{"formula": "GaTa4Te3SeS4", "sg": "R3m, no. 160", "xc": "DFT-r2SCAN", "volume per atom [Å³/atom]": 24}
{"formula": "Sn2HfSe6", "sg": "P-31m, no. 162", "case": "nanosheet, thickness of 2 layers", "xc": "HSE06+D3", "ionisation energy [eV]": 6.7}
{"formula": "WMo3C2", "sg": "P2", "case": "neutral Mo interstitial, 24-atom cell", "xc": "PBEsol+DMFT", "largest local d moment surviving at long times in the paramagnet [μ_B]": 0.108, "largest instantaneous d-electron local moment [μ_B]": 1.746}
{"formula": "YMg3Ca2", "sg": "P4/mmm, no. 123", "case": "(110) surface, thickness t = 8.1 Å", "xc": "DFT-r2SCAN", "E_surf [J m⁻²]": 0.8}